First-principles data

Calculations on IrNiW2 (P4/mmm, No. 123) with MS-PBEl yield a calculated band gap of 0.0 eV.
With r2SCAN, we obtain for KRbS (F-43m, No. 216) (remark: without LO-TO splitting) a highest zone-center phonon frequency of 156 cm⁻¹.
Calculations on BiHfRh (F-43m, No. 216) with PBEsol yield a volume of 21 Å³ per atom.
Calculations on AgCuMgZr (F-43m, No. 216) (at the lattice parameters of MgZrAuAg) with r²SCAN+SOC yield a calculated band gap of 0.0 eV.